{"formula": "1T-hafnium disulfide", "case": "isolated sheet, 1 layer", "xc": "rev-vdW-DF2", "hole conductivity effective mass (directional harmonic mean) [m_0]": 0.249}
{"formula": "InGa3N3As", "sg": "Cm, #8", "xc": "DFT-PBEsol", "ρ [g cm⁻³]": 5.552, "average distance from each atom to its closest neighbor [Å]": 1.997, "a-axis lattice constant [Å]": 12.98, "b-axis lattice constant [Å]": 3.340, "lattice parameter c [Å]": 6.713, "conventional-cell β [degrees]": 115.0}